DFT results

* orthorhombic titanium disilicide (#63), I interstitial defect, I_Si plus the kicked-out Si atom, p_HI = p_H2 = 1 bar, competing compounds not considered: r2SCAN (remark: not checked against measurements; the lowest interstitial has a host atom off its site, which may take a high barrier to reach; the small cell strains the interstitial, raising its energy) log10 of the equilibrium concentration of dissolved I in atoms per host atom at 100 °C -125.1, log10 of the equilibrium concentration of dissolved I in atoms per host atom at 400 °C -71.8, log10 of the equilibrium concentration of dissolved I in atoms per host atom at 800 °C -47.0